Simulation summary

Cd3In [Pm-3m, #221], monocrystalline with (111) top facet, current flow along [10-1], zero surface specularity; PBEsol + a Boltzmann size-effect model (remark: not checked against measurements; its bulk resistivity comes from a calculation that missed its lab check; the lattice has imaginary phonons at 295 K in one or more functionals); 295 K resistivity of a 5 nm-thick film: 15.1 μΩ-cm; 295 K resistivity of a 10 nm-thick film: 11.6 μΩ-cm; 295 K resistivity of a 20 nm-thick film: 9.68 μΩ-cm
MnP-type NiSi [Pnma], (010) top surface, current along [100], single crystal with fully diffuse surfaces; r2SCAN + a Boltzmann size-effect model (remark: not checked against measurements; its bulk resistivity comes from a calculation that missed its lab check); 295 K resistivity of a 5 nm-thick film: 16.6 μΩ-cm; 295 K resistivity of a 10 nm-thick film: 13.1 μΩ-cm; 295 K resistivity of a 20 nm-thick film: 10.9 μΩ-cm
YAu2Si2 [I4/mmm, #139], monocrystalline with (101) top facet, current flow along [010], zero surface specularity; r2SCAN + a Boltzmann size-effect model (remark: not checked against measurements; its bulk resistivity comes from a calculation that missed its lab check); 295 K resistivity of a 5 nm-thick film: 38.4 μΩ-cm; 295 K resistivity of a 10 nm-thick film: 28.4 μΩ-cm; 295 K resistivity of a 20 nm-thick film: 23.2 μΩ-cm
B19 WIr [Pmma, #51], (001)-oriented single crystal, current in the (001) plane at 90° to [010], completely diffuse boundary scattering at the surfaces; r2SCAN + a Boltzmann size-effect model (remark: not checked against measurements; its bulk resistivity comes from a calculation that missed its lab check); 295 K resistivity of a 5 nm-thick film: 17.7 μΩ-cm; 295 K resistivity of a 10 nm-thick film: 15.0 μΩ-cm; 295 K resistivity of a 20 nm-thick film: 13.4 μΩ-cm